1. H2O2* → OOH* + H* on Ir(111) at a MeCp precoverage of 1.9 nm⁻², periodic surface cell of 1.61 square nanometres: harmonic transition-state theory on RPBE//rev-vdW-DF2 log10(k1/s⁻¹), forward step, T = 200 °C 9.1, log10(k1/s⁻¹), forward step, T = 300 °C 9.7, log10(k1/s⁻¹), forward step, T = 400 °C 10.1
2. decomposition of surface-bound SiHSiH to 2 surface-bound SiH fragments on the Rh(100) facet: harmonic transition-state theory on RPBE//rev-vdW-DF2 (remark: an adsorbate has partly split) log10(k1/s⁻¹), forward step, T = 200 °C 0.7, log10(k1/s⁻¹), forward step, T = 300 °C 2.9, log10(k1/s⁻¹), forward step, T = 400 °C 4.4
3. step H2O* + F* → HF* + OH* on Ru(0001) with a preadsorbed F coverage of 11.8 nm⁻², periodic surface cell of 1.02 square nanometres: harmonic transition-state theory on RPBE//rev-vdW-DF2 log10 of the forward reaction rate per site in s⁻¹ at unit coverages and 200 °C 0.9, log10 of the forward reaction rate per site in s⁻¹ at unit coverages and 300 °C 3.0, log10 of the forward reaction rate per site in s⁻¹ at unit coverages and 400 °C 4.5
4. reaction Mo(CH2CHCH2)Cp(CO)2* + O* → Mo(CH2CHCH2)Cp(CO)* + CO2* on Mo(110) precovered with 9.1 O per nm², periodic surface cell of 1.75 square nanometres: harmonic transition-state theory on RPBE//rev-vdW-DF2 (remark: the barrier may be too high, as the path starts above the reactants' lowest state; a lower path, on which other bonds change too, may exist; no saddle, and the path may rise further; may be too fast, as any rise to the separated fragments isn't counted) log10 of the forward reaction rate per site in s⁻¹ at unit coverages and 200 °C -4.8, log10 of the forward reaction rate per site in s⁻¹ at unit coverages and 300 °C -1.6, log10 of the forward reaction rate per site in s⁻¹ at unit coverages and 400 °C 0.6